Simulation summary

We ran RPBE at r²SCAN's lattice on B on Ga's site next to Zn on Ga's site in zinc-blende GaAs [F-43m] (charge -1, Cs symmetry) and found that its B–As separation averaged over 4 neighbours of the defect's boron atom (64-site supercell, single-k-point sampling) is 2.159 Å.